First-principles data

CuInAl [Ima2], Zn substituting for Al, 25% Zn by WC -> D(E) averaged from about 0.4 eV below to about 0.4 eV above EF 0.329 states/eV per atom
LaZnHfAs3 [P21/m, No. 11], neutral vacancy on the As sublattice (next to 2 Hf, 3 La and 1 Zn), 24-atom host supercell by r2SCAN -> D(E) averaged from about 0.4 eV below to about 0.4 eV above EF 0.169 states/eV per atom